Formula; Symmetry; Case; Method; (S²σ/τ)_max at room temperature [×10¹⁰ W/(m K² s)]; (S²σ/τ)_max at T = 600 K [×10¹⁰ W/(m K² s)]; (S²σ/τ)_max at T = 900 K [×10¹⁰ W/(m K² s)]
rhombohedral LaGaO3; R-3c; holes; HSE06 with spin–orbit coupling; 50; 85; 100
orthorhombic Ca2BN2F; Pnma, #62; holes; HSE06 with spin–orbit coupling; 4.7; 11; 16